Computed values

Compound; Space group; System; Method; Remark; E_surf [J/m^2]
PtNa2S2(001) slab; Cmc2_1; -; r2SCAN+rVV10; -; 0.39
ScAu2Al; Fm-3m; (111) surface; DFT (LDA); -; 1.48
Rh8Ti(301) slab; I4/mmm; -; DFT-r2SCAN; -; 2.20
RhMn3As4(11-1) slab; P2/m; -; DFT-r2SCAN; -; 0.86
zinc blende BiGa(331) slab; -; -; r2SCAN+D4; -; 0.61
AlFeMn7Ta3(10-11) slab; P3m1; -; DFT-r2SCAN; -; 2.40
AlGaZnO4(013) slab; Imma; -; DFT-r2SCAN; may be polar; 1.73
ZnSiBi2; I-42d; (101) surface; r2SCAN+rVV10; -; 0.65
HfGe2O6(11-1) slab; C2/c; -; DFT-r2SCAN; -; 0.88
Sc2GeN; P63/mmc; (20-21) surface; r2SCAN+rVV10; -; 1.61
anti-Ruddlesden–Popper Ba4As2O(101) slab; I4/mmm; -; r2SCAN+rVV10; -; 0.57
AlLiK2H6(02-27) slab; R-3m; -; DFT-r2SCAN; may be polar; 0.45
CS2O3F2(11-22) slab; P3_121; -; r2SCAN+D4; -; 0.14
Mn5SiB2; I4/mcm; (102) surface; DFT-r2SCAN; -; 2.27
Sn3Mg4Rb(101) slab; P4/mmm; -; DFT-r2SCAN; -; 0.51
Ga2Si2O7; P-1; (010) surface; DFT-r2SCAN; -; 0.51
Mo3Ti3B4(011) slab; Amm2; -; DFT-r2SCAN; -; 3.58
Ga9Ru5Sm2(102) slab; I4/mmm; -; DFT-r2SCAN; -; 1.65
CuZr2Ge4(061) slab; Cmcm; -; DFT-r2SCAN; -; 1.37
Ga2Mn(110) slab; P4/mmm; -; DFT-r2SCAN; -; 1.25
MgTi2O4; R3m; (10-11) surface; DFT-r2SCAN; -; 1.51
Pb3HgZr5(11-20) slab; P6_3/mcm; -; DFT-r2SCAN; -; 1.40
baryte (BaSO4); -; (110) face; DFT-r2SCAN; -; 0.50
MnErO3(121) slab; Pnma; -; DFT-r2SCAN; -; 1.35